DFT results

RhCp(CO)2 adsorbed on Rh(111) precovered with 5.7 NH per nm² (surface cell area 1.57 nm²) was studied in RPBE//rev-vdW-DF2 (remark: the same calculation in rev-vdW-DF2 missed its lab check on clean surfaces), where its chemisorption or physisorption energy (negative if bound) equals -0.48 eV. Within r²SCAN, an In atom (bonded to 6 O; to 5 O without the defect; 2.58 Å from the defect) at interstitial H (charge +1; as a hydroxyl; nearest metals Zn at 2.5 Å, Ga at 2.5 Å, In at 2.6 Å, In at 2.8 Å and In at 2.9 Å) in amorphous In-Ga-Zn oxide (In:Ga:Zn = 3:1:2) (remark: such values missed their lab check, which had only other elements; a learned potential made the glass) is found to have a ¹¹⁵In quadrupole coupling C_Q (eQV_zz/h) of 281 MHz and an electric field gradient asymmetry parameter of 0.11.